DFT results

Calculations on the band of the antisymmetric C-H stretch of CH3 bonded to N (the lower in wavenumber of 2 such; 3 modes per cell) at the reacting site before the step O-H* + O-Hf(NEtMe)3* → (O)2Hf(NEtMe)2* + HNEtMe (earlier: Hf(NEtMe)4 binds at O-H and loses NEtMe as HNEtMe) on amorphous SiO2 with 4.1 OH per nm² (1.5 nm² cell) with r2SCAN+rVV10 (remark: one small patch, and a learned potential made the glass) yield a mean length of the stretching bonds of 1.100 Å and a Cartesian force constant between the bond's two atoms (along the bond) of 27.9 eV/Å².

Calculations on the band of the Si-H stretch of SiH bonded to three Si (2 modes per cell) at the reacting site before the step Cl* + H* → HCl(g) (at two bonded surface atoms (Si-Cl and Ge-H)) on Si(110) covered with hydrogen except at the reacting site (1.3 nm² cell) with r2SCAN+rVV10 yield a mean length of the stretching bonds of 1.490 Å and a Cartesian force constant between the bond's two atoms (along the bond) of 16.2 eV/Å².